DFT results

r2SCAN run on La2Cu2O5 (P42/m), at 600 K finished: cubic forces at classical thermal displacements percent of harmonic = 24, four phonon percent of heat carrying phonons scattering = 7, tunnelling percent of conductivity = 16